Calculated properties

According to ωB97X-D3(BJ), the gas-phase insertion Pt(CH3)3Cp + SiHCl → Pt(SiHClCH3)(CH3)2Cp has a Hirshfeld charge at the Pt center of the product of 0.40 e and a Hirshfeld charge at the Si center of the product of 0.23 e.